We ran ωB97M-V/SMD//B3LYP-D4 on oxidation of the Ge-H bond of Ge(GeH<sub>3</sub>)<sub>3</sub>-H (Ge cluster model) by H<sub>2</sub>O<sub>2</sub>(aq) with HF(aq) (3 more explicit waters, c(etchant) = 1 mol/L, etchant preassembled, oxidation in one step) (remark: this method missed its lab check; probably too high, as this functional overestimates saddles with a long O-O bond) and found that its electronic energy of the transition state relative to the separated reactants (Ge-O forms, H-O forms, Ge-H breaks, O-O breaks and H transfer) is 97.2 kJ/mol. When Ge-H bond oxidation by H<sub>2</sub>SO<sub>5</sub> in water (SiGe cluster model GeH<sub>2</sub>(SiH<sub>3</sub>)-H) (3 more explicit waters, c(etchant) = 1 mol/L, etchant preassembled, oxidation in one step) is calculated with ωB97M-V/SMD//B3LYP-D4 (remark: this method missed its lab check; probably too high, as this functional overestimates saddles with a long O-O bond), the electronic energy of the transition state relative to the separated reactants (Ge-O forms, H-O forms, Ge-H breaks, O-O breaks and H transfer) is 89.0 kJ/mol. We ran ωB97M-V/SMD//B3LYP-D4 on the H<sub>3</sub>PO<sub>4</sub>-mediated cleavage of the Si–N bond in the Si-rich SiN_x cluster Si(SiH<sub>3</sub>)<sub>3</sub>–NHSiH<sub>3</sub> in aqueous solution (1 M etchant, +3 explicit H2O, direct reaction, no adduct formed) (remark: this method missed its lab check; no saddle was found, so a constrained structure stands in for it) and found that its electronic energy of the transition state relative to the separated reactants (Si-O forms and Si-N breaks) is -18.2 kJ/mol.